{"formula": "c-silicon", "case": "interstitial Zr, total spin moment of 2 μB in the +2 charge state and 3 μB in the +1 charge state", "xc": "HSE06 hybrid DFT", "remark": "the spin is unsure; such energies were too low in their lab check", "Eem for electron capture at q = +2 (vertical, if radiative) [eV]": 0.80, "vertical photoionisation energy for electron release from charge state +1 [eV]": 0.95, "vertical emission energy for radiative hole capture at charge state +1 [eV]": 0.19, "vertical absorption energy for exciting a valence band electron to the defect at charge +2 [eV]": 0.34}